optB88-vdW predicts that PbAu2Sb in No. 123 (remark: without LO-TO splitting) has a highest-frequency Γ mode without LO–TO splitting of 117 cm-1. PBEsol gives NiRu2Mo in No. 123 (remark: without LO-TO splitting) a highest-frequency Γ mode without LO–TO splitting of 225 cm-1. SevenNet-l3i5 (machine-learned potential) predicts that Al2TaZr3C2 in No. 164 (remark: without LO-TO splitting) has a highest-frequency Γ mode without LO–TO splitting of 553 cm-1. MACE-MPA-0 (machine-learned potential) gives Fe3Ta2Ti in No. 123 (remark: without LO-TO splitting) a highest-frequency Γ mode without LO–TO splitting of 276 cm-1.